PBEsol ΔSCF on r²SCAN+rVV10 geometries gives a C atom (in C8H21HfN2; bonded to 2 H, N and C; C-N 1.46 Å, C-C 1.53 Å; one of 3 alike) of the adsorbed product of the step O-Hf(NEt2)3* → O-HfH(NEt2)2* + EtN=CHMe (earlier: Hf(NEt2)4 binds at O-H and loses NEt2 as HNEt2) on OH-terminated α-cristobalite SiO2(101) bearing 4.9 single Si–OH groups per square nanometer (coverage 0.61 per nm²) (remark: not checked against measurements; the product may have lower forms) a core-level C 1s binding-energy shift (relative to C bonded to 2 H, N and C in gaseous Hf(NEt2)4) of -0.05 eV.
rev-vdW-DF2 on r²SCAN+rVV10 geometries gives one He atom in hydrogenated amorphous silicon nitride (SiN:H) with 20% H (modelled as Si44N62H26) (at one cell's lowest site, centred 2.11 Å from the nearest atom of the undisturbed glass, closest contact He to H 2.13 Å) (remark: not checked against measurements; the glass is a bond-switching model) a binding energy of the dissolved species in the host (free gas as zero, negative if bound) of 0.07 eV.
HISS + one-dimensional multiphonon theory with HSE06 coupling gives vanadium (V, which isn't a vacancy) on Ga's site in InGaZnO4 (space group P2/m) (with its cations ordered, net spin 0 μB at charge +2 and 1 μB at charge +1) (remark: from an extrapolated curve; other routes probably dominate; such values missed their lab check badly, and real capture can be far faster) a direct MPE electron capture cross section at 300 K (initial charge +2) of 9.9e-21 cm².
r²SCAN-D4/SMD//B3LYP-D4 gives the aqueous cleavage of the Si-O bond of Si(CH3)3-OSiH3 (a cluster model of a low-k organosilicate) by NH2OH (by its O) (3 further explicit waters, etchant at 1 mol/L, associative path) (remark: this method missed its lab check) a free energy of the pre-reaction complex with respect to the isolated reactants at 25 °C of 27.5 kJ mol⁻¹, a Gibbs free energy change at 25 °C from the separated reactants to transition state 1 (Si-O bond-forming step) of 94.6 kJ mol⁻¹, a Gibbs free energy of the intermediate (adduct) relative to the separated reactants at 25 °C of 85.3 kJ mol⁻¹, a ΔG_TS2 relative to the free reactants (Si-O breaking, T = 25 °C) of 107.9 kJ mol⁻¹ and a Gibbs free energy of the product complex relative to the separated reactants at 25 °C of 43.4 kJ mol⁻¹.
LAK on r²SCAN geometries gives an O atom (bonded to 2 In and 2 Ga; 3.72 Å from the defect) at interstitial H (charge -1; as a hydroxyl; nearest metals Ga at 2.3 Å, Ga at 2.4 Å, In at 2.6 Å, Ga at 2.8 Å and Ga at 3.0 Å) in amorphous indium-gallium oxide (1:5 In:Ga) (remark: such values missed their lab check; a learned potential made the glass; metals trap two of the electrons, and in HSE06 such forms are almost never as stable as charge +1) a ¹⁷O quadrupole coupling constant (C_Q) of 1.28 MHz.
ωB97M-V//r²SCAN+rVV10 gives the reaction C3H7Cl2Si* + H2 → C3H8Cl2Si + H* at a full inhibitor layer of trichloro(propyl)silane (bound by Si(nPr)Cl3 + H* → SiC3H7Cl2* + HCl; 2.6 per nm²) on amorphous Si3N4 with 4.3×10¹⁴ cm⁻² NH2 and 4.3×10¹⁴ cm⁻² NH (1.16 nm² cell) (remark: r2SCAN+rVV10 missed its lab check on layers' densities and losses; a higher saddle may lie on the way; its edge-sharing tetrahedra may be unusually reactive; one patch of a glass that a learned potential made; the slab has a lower form) an activation barrier from the adsorbed state of 2.21 eV and a transition-state energy referenced to the reactants at infinite separation of 2.13 eV.
B3LYP-D4/C-PCM with no outer waters predicts that aqueous [Ce(C6H5O2)(H2O)7]²⁺ (capped square antiprismatic, doublet, ligand bound by 1 phenolic O and 1 phenolic OH, protonated at coordinated phenolic O; ligand, in any protonation state: catecholate) has a largest harmonic wavenumber of 3841 cm⁻¹.
r²SCAN+rVV10 predicts that the 180° polarization domain wall on the (010) plane of orthorhombic Hf0.821Ce0.179O2 (space group No. 29, Pca2_1) (with the tetragonal pattern reversed and the polar layers in register, which is locally Pbca, one random arrangement of 168 sites) (remark: not checked against measurements) has a wall energy of -35 mJ/m² and a mean barrier for the wall to move one step, held flat (with oxygen crossing the cation plane) of 328 mJ/m².
B2GP-PLYP-D3(BJ)//ωB97X-D3(BJ) predicts that the polar dissociation of an isolated RuH(CO) molecule to RuH⁻ and CO⁺ by electron impact (remark: not checked against measurements) has a thermochemical threshold at 0 K of 15.89 eV.
DD-RSH-CAM gives Ag substituting for Al (AgAl) in aluminum nitride (AlN) a highest stable charge state of 4 e and a lowest thermodynamically stable charge state of -2 e.
ωB97M-V//ωB97X-D3(BJ) predicts that the gas-phase dissociation AlMe2(NSi2H6)⁻ → AlMe2 + NSi2H6⁻ (remark: not checked against measurements) has an E_diss at 0 K of 2.19 eV.
r²SCAN+rVV10 gives a free-standing (100) film of 8 cation layers cut from tetragonal (P42/nmc) HfO2 (indexed on a 3.6 × 3.6 × 5.2 Å cell, with 3 H2O taken up on each face per 37 Å² cell) (remark: not checked against measurements; it may have no barrier to the lower form; only metastable) a surface stress fxx (x along the 5.16 Å cell edge, tensile > 0) of -0.39 N/m, a surface stress ⊥ 5.16 Å cell edge (+ tensile, − compressive) of 2.71 N/m and a shear surface stress abs(f12) (axis 1 along the 5.16 Å lattice vector) of 0.71 N/m.
scalar-relativistic r²SCAN gives a pair of neutral Kr and Rb atoms in vacuum (lowest electronic state found, the interaction energy over the bare nuclei's repulsion) (remark: not checked against measurements) an interatomic screening function at 0.3 Å separation of 0.133, an interatomic screening function at 0.35 Å separation of 0.105, an interatomic screening function at 0.4 Å separation of 0.0831, an interatomic screening function at 0.45 Å separation of 0.0673, an interatomic screening function at 0.5 Å separation of 0.0559 and an interatomic screening function at 0.6 Å separation of 0.0364.
r²SCAN-D4//ωB97X-D3(BJ) gives the dissociation of an isolated GeBrI2 molecule into GeI2 and Br⁻ upon capture of a free electron (remark: not checked against measurements) a thermochemical threshold at 0 K of -1.46 eV.
ωB97M-V/SMD//B3LYP-D4 with no outer waters predicts that [Cd(C2H2N3)(H2O)5]⁺ dissolved in water (octahedral, singlet, ligand bound by 1 ring N; ligand, in any protonation state: 1,2,4-triazole) has a HOMO energy level (E_HOMO) of -9.530 eV, a LUMO energy (may be a diffuse state) of 0.382 eV, a continuum solvation free energy ΔG_solv of -381.6 kJ mol⁻¹ and a dipole moment about the center of mass of 17.19 D.
CCSD(T)//ωB97X-D3(BJ) predicts that the dipolar dissociation (DD) channel e⁻ + AsS2 → S⁻ + [AsS]⁺ + e⁻ (gas phase) (remark: not checked against measurements) has a thermochemical threshold at 0 K of 8.31 eV.
LC-ωPBE-D3(BJ)/SMD//B3LYP-D4 predicts that the splitting of the silicon model compound Si(SiH3)(OH)2-SiH3 at the Si-Si bond by HF in water (3 further explicit waters, etchant at 1 mol/L, associative path) (remark: this method missed its lab check) has a free energy of the pre-reaction complex with respect to the isolated reactants at 25 °C of 20.2 kJ mol⁻¹, a ΔG‡(TS1) relative to separated reactants (Si–F formation + 2 H transfers, 25 °C) of 56.5 kJ mol⁻¹, a Gibbs free energy of the intermediate (adduct) relative to the separated reactants at 25 °C of 40.1 kJ mol⁻¹, a G_rel of TS2 (Si–Si scission + 2 H transfers, 25 °C, zero at isolated reactants) of 91.0 kJ mol⁻¹ and a Gibbs free energy of the product complex relative to the separated reactants at 25 °C of -100.9 kJ mol⁻¹.
LAK on r²SCAN geometries gives rhombohedral (R3m) InGaZnO4 in which 4% of the Ga is replaced by Zr ([Zr] = 4.9×10²⁰ cm⁻³) (crystal with Ga and Zn in separate layers, periodic array of neutral dopants, at the undoped r2SCAN lattice, no spin-orbit coupling) (remark: the same calculation in HSE06 missed its lab check) a height of the Fermi level above the valence band top of 2.767 eV, an absorption-edge blueshift of 0.791 eV, a m*e,opt of 0.365 mₑ and a plasma energy Ep without background dielectric screening of 1.36 eV.
HSE06 on r²SCAN geometries predicts that an O atom (bonded to 2 In, 1 Ga and 1 Zn; 3.96 Å from the defect) at interstitial H (charge -1; as H on metal; nearest metals In at 1.8 Å, In at 2.1 Å, Ga at 2.9 Å, In at 3.6 Å and In at 3.7 Å) in amorphous In-Ga-Zn oxide (In:Ga:Zn = 10:1:1) (remark: such values missed their lab check; a learned potential made the glass; usually not the lowest form at this charge) has a ¹⁷O quadrupole coupling constant (C_Q) of 2.06 MHz.
harmonic transition-state theory on RPBE//rev-vdW-DF2 gives the C6H6(a) + O(a) → cyclo[CCHCHCHCHCH](a) + OH(a) step on the Ru(10-11) slab a log₁₀(k1/s⁻¹), forward step, per site with θ = 1 for each adsorbed reactant, T = 200 °C of -2.6, a log₁₀(k1/s⁻¹), forward step, per site with θ = 1 for each adsorbed reactant, T = 300 °C of 0.1, a log₁₀(k1/s⁻¹), forward step, per site with θ = 1 for each adsorbed reactant, T = 400 °C of 2.1 and a log₁₀(k_−1/s⁻¹), reverse step, per site with θ = 1 for each reacting adsorbate, T = 300 °C of 4.7.
r2SCAN gives Hg substituting for Al (HgAl) in sapphire (Al2O3) (in its lowest form at each charge) (remark: not checked against measurements) a charge-state +1 relaxation volume, Fermi level pinned to the valence band edge of 12.3 Å3 and a relaxation volume for q = +1, EF at the CBM of 20.3 Å3.
harmonic transition-state theory on r²SCAN+rVV10//rev-vdW-DF2 predicts that Ir–CH3C(O)CC(CH3)O bond cleavage in Ir(CH3C(O)CC(CH3)O)(C2H4)2*, yielding Ir(C2H4)2* and CH3C(O)CC(CH3)O*, on Ir(111) (remark: the same calculation in rev-vdW-DF2 missed its lab check on barriers; no saddle, as the path falls straight to the products) has a 200 °C forward rate constant, log10(k/s⁻¹) of 12.6, a 300 °C forward rate constant, log10(k/s⁻¹) of 12.5, a 400 °C forward rate constant, log10(k/s⁻¹) of 12.5 and a log₁₀(k_−1/s⁻¹), reverse step, per site with θ = 1 for each reacting adsorbate, T = 300 °C of 5.9.
TASK on r²SCAN+rVV10 geometries gives a short-circuited Mo(110)/Hf0.5Zr0.5O2(001)/Mo(110) capacitor with a polar Pca2_1 film (8 cation planes thick, ordered alloy, bcc Mo strained to fit the film, abrupt single-domain model, polarization counted from cubic fluorite, with 1/6 O added for each outermost cation at its top interface, polarized toward the top interface) (remark: not checked against measurements) an n-type Schottky barrier shift at the top interface with respect to the stoichiometric case of 0.13 eV.
LDA on r²SCAN+rVV10 geometries gives a shorted metal-ferroelectric-metal structure of Pca2_1 HfO2(001) with Nb-terminated NbN(111) as top and bottom electrodes (8 cation planes thick, rock-salt NbN strained to fit the film, abrupt single-domain model, polarization counted from cubic fluorite) (remark: not checked against measurements) an E⊥ in the film (normal to the film plane, negative if opposing P) of 3.5 MV/cm.